{"compound": "MoPdPt", "space_group": "Cmmm", "method": "PET-OMat-S (machine-learned potential)", "mean atomic volume [Å³/atom]": 15}
{"compound": "AlRhIrMg", "space_group": "F-43m", "system": "biaxially strained by +3% in the (001) plane", "method": "r²SCAN", "mean atomic volume [Å³/atom]": 14}